transition-state theory on PBEsol with r2SCAN+rVV10's prefactor run on Sn₁ on bare wurtzite ZnO(10-10) (remark: the same calculation in r2SCAN+rVV10 missed its lab check on barriers; the adatom is metastable, as it's lower once it enters or rearranges the surface; assumes that the spin changes freely along the path) finished: rate per path of hopping in the second easiest direction (25 °C) = 1.4e-12 s⁻¹, rate per path of hopping in the second easiest direction (100 °C) = 1.5e-07 s⁻¹, rate per path of hopping in the second easiest direction (250 °C) = 0.076 s⁻¹, rate per path of hopping in the second easiest direction (400 °C) = 110 s⁻¹